Simulation summary

| compound | space group | system | functional | remark | result |
|---|---|---|---|---|---|
| Fr₄OCl₂ | - | thin film exposing the (100) face, thickness ≈ 14 Å, indices referred to the ordered cell, Cs substituted for the outermost Fr | r2SCAN | - | calculated smallest direct gap 0.767 eV |
| Yb₄Rh₇Sb₆ | Im3̄m | - | MS-B86bl | - | density of states within about 0.4 eV of the Fermi level 0.388 states/eV per atom |
| Y2Co3RhB4C2 | C222 | - | OFR2 | doubtful: it includes the strain energy of another functional's geometry | energy of mixing from YRh2B2C and YCo2B2C in the I4/mmm structure 5.085 meV/atom |
| PtPd₃Ga₄ | R3 | v_Pd×, simulation box of 32 atoms | r2SCAN | - | mean outward shift of the defect site's first shell of neighbours -0.052 Å; largest shift of a host atom 0.141 Å |
| Mg₃CuS₂Te₂ | C2 | - | HSE06 | - | calculated band gap 0.00 eV |
| MnFe₂PtCo₂ | P2/m | - | r2SCAN | - | lattice constant a 4.153 Å; lattice constant b 2.976 Å; lattice constant c 6.520 Å; density 10.43 g/cm³; mean distance to the nearest neighbour 2.466 Å; mean distance from Pt to its 14 nearest neighbours 2.751 Å |
| LiLa₂FeO₆ | R3̄ | Pd_Li, substitution level 1/4 | PBEsol+U | not the ground state | net spin moment of the cell 15 μB; largest spin moment on one atom 3.334 μB |
| ScIn₅N₆ | P3m1 | v_In× (site 4 of 5), simulation box of 36 atoms | r2SCAN | - | net spin moment of the cell 3 μB; largest spin moment on one atom 0.585 μB |
| MnCr₂O₈ | P3̄ | - | r²SCAN+rVV10 | - | largest spin moment on one atom 2.514 μB |
| Zr₃Se | I4̄ | - | r2SCAN | - | formation energy -0.79 eV/atom |
| Au₈In | C2/m | v_Au× (site 2 of 3), 27-atom supercell, In-rich conditions | PBEsol | - | formation energy 0.42 eV |
| Ti₂V₅W₅ | P3m1 | Ta_V (next to 2 Ti, 3 V and 9 W), substitution level 1/15 | vdW-DF3-opt1 | doubtful: it includes the strain energy of another functional's geometry | substitution energy 0.10 eV |
| Nb2RuPd5 | Pbam | neutral Ru vacancy, 32-atom cell | r2SCAN | - | mean outward shift of the defect site's first shell of neighbours -0.027 Å; largest shift of a host atom 0.067 Å |
| PtAgCu2 | P4/mmm | (110) surface, 5.9 Å film | EAM (force field) | - | surface energy 1.69 J/m2 |
| FeSeS | P2₁3 | Se_S×, 24 atoms per supercell, pure elements as reference | PBEsol | - | formation energy 0.55 eV |
| PtAu | Cmmm | (100) surface, 5.6 Å film | HSEsol | doubtful: it includes the strain energy of another functional's geometry | surface energy 2.06 J/m2 |
| Pt5Al | P4/mmm | (110) surface, 9.8 Å film | HSE06 | doubtful: it includes the strain energy of another functional's geometry | surface energy 1.84 J/m2 |
| W₃Mo₃RuIr | R3 | v_Ir×, simulation box of 32 atoms | PBEsol | - | density of states within about 0.4 eV of the Fermi level 0.977 states/eV per atom |
| ZnTe | P6₄22 | Pt_Zn, substitution level 1/12 | SevenNet-l3i5 (machine-learned potential) | - | substitution energy 0.79 eV |
| gamma-SrRh₂As₂(100) | - | film thickness 8.1 Å | MGGAC | - | work function 3.99 eV |
| HfTiP | P31m | - | r2SCAN | - | density of states within about 0.4 eV of the Fermi level 0.795 states/eV per atom |
| Ba₂Ir₂BSn₂ | C2/m | - | OFR2 | - | density of states within about 0.4 eV of the Fermi level 0.416 states/eV per atom |
| beta-Nb₂C(112̄0) | - | film thickness 5.4 Å | PBEsol | - | surface energy 3.49 J/m2 |
| IrCo₄(001) | I4/mmm | film thickness 8.5 Å | HSE06 | doubtful | work function 3.96 eV |
| Y₃IrPd₂Al₃ | P31m | Pt_Pd, substitution level 1/6 | PET-MAD-S 1.6 (machine-learned potential) | - | substitution energy -0.96 eV |
| Cs₃Au₂I | P4/mmm | - | PBEsol | - | bulk modulus 14 GPa |
| Ba2SrIn2As4 | C2/m | (010) surface, 6.5 Å film | LDA | doubtful: it includes the strain energy of another functional's geometry | surface energy 0.76 J/m2 |
| YSc₂Al₃N₆ | P2/m | - | PBEsol | - | formation energy -1.44 eV/atom |
| Sr₆AlGaO₂ | Fm3̄m | - | OFR2 | doubtful: the cell and its end members may not have kept one structure | energy of mixing from Sr3GaO and Sr3AlO in the Pm-3m structure 0.797 meV/atom |
| Sc₂AgSi₂ | P4/mbm | Zr_Sc, substitution level 1/12 | LDA | doubtful: it includes the strain energy of another functional's geometry | substitution energy -0.05 eV |
| CdHg₂Zn₂Se₅ | I4̄m2 | - | Stillinger-Weber (force field) | - | elastic constant C44 26.20 GPa; Poisson's ratio (Hill average) 0.315; longitudinal speed of sound in a polycrystal 3.660 km/s; transverse speed of sound in a polycrystal 1.902 km/s; elastic Debye temperature 214.5 K |
| IrNiO4 | I41md | - | PBEsol | doubtful | magnetic moment 0.11 μB/atom |